DFT results

Task: estimate the PW91 result for Zn₄TeSSe₂ in Pm, monoclinic.
Answer: heat of formation -0.60 eV per atom

Q: What does r2SCAN+D3(BJ) give for Hf₂ZrNb₂S₁₀ in Cm, monoclinic?
A: The heat of formation is -1.61 eV per atom.

Q: What does DFT (LDA) give for a sheet of GeBiSbTe4 in R3m (1 layer) (remark: doubtful: it includes the strain energy of another functional's geometry)?
A: The heat of formation is -0.08 eV per atom.

Task: estimate the DFT (LDA) result for SnC2Si2 in Cm (remark: doubtful: it includes the strain energy of another functional's geometry).
Answer: heat of formation 0.52 eV per atom

Q: What does revTPSS give for TaVN₂ in P6̄, hexagonal (remark: doubtful: it includes the strain energy of another functional's geometry)?
A: The heat of formation is -1.11 eV per atom.

Q: What does DFT-PBEsol give for Al₃NPAs in P3m1, trigonal?
A: The heat of formation is -0.50 eV per atom.

Q: What does DFT (r2SCAN) give for ordered PtSi₀.₂₅Ge₀.₇₅ in Pm, monoclinic?
A: The heat of formation is -0.53 eV per atom.

Task: estimate the DFT-PBEsol result for wurtzite AlAs in P63mc.
Answer: heat of formation -0.43 eV per atom
In experiments on AlAs (cubic, F-43m), the formation enthalpy is -116.3 kJ/mol (298 K).

Q: What does DFT-PBE give for mikasaite (Fe₂S₃O₁₂) (remark: doubtful: it includes the strain energy of another functional's geometry)?
A: The heat of formation is -1.24 eV per atom.
In experiments on Fe2S3O12 (R-3), the formation enthalpy is -2583 kJ/mol (298.15 K).

Q: What does MACE-MPA-0+D3(BJ) (machine-learned potential) give for ScNbN2O in Cmmm?
A: The heat of formation is -1.83 eV per atom.

Q: What does DFT (LDA) give for alpha-BeBr₂ (remark: doubtful: it includes the strain energy of another functional's geometry)?
A: The heat of formation is -1.29 eV per atom.
Experimentally, it has a formation enthalpy of -88.4 kcal/mol (298 K).

Q: What does revPBE+D3(BJ) give for ordered Ge₀.₅Sn₀.₅O₂ in C2, monoclinic (remark: doubtful: it includes the strain energy of another functional's geometry)?
A: The heat of formation is -1.38 eV per atom.

Task: estimate the optB88-vdW result for ordered Hf₀.₆Zr₀.₄N in C2/m, monoclinic.
Answer: heat of formation -2.11 eV per atom

Q: What does PBE+D3(BJ) give for KMgSb in P63mc (remark: doubtful: it includes the strain energy of another functional's geometry)?
A: The heat of formation is -0.36 eV per atom.

Task: estimate the PET-MAD-S 1.6 (machine-learned potential) result for KAlF4 in P4/mbm.
Answer: heat of formation -3.67 eV per atom

Task: estimate the DFT (LDA) result for AlInO3 in C2/m (remark: doubtful: it includes the strain energy of another functional's geometry).
Answer: heat of formation -2.59 eV per atom